Crystal & Symmetry & Case & Functional & Result \\
\hline
Ga4As3P & P-43m & neutral As vacancy, As-rich & r²SCAN & defect formation enthalpy ΔH$_{f}$ 3.88 eV \\
Sc$_{2}$Mo$_{3}$O$_{12}$ & No. 60 & magnesium substituting for scandium (Mg$_{\mathrm{Sc}}$) & HSE06 & E(+1/−1) - E$_{VBM}$ 1.05 eV; E$_{CBM}$ - E(+1/−1) 4.09 eV \\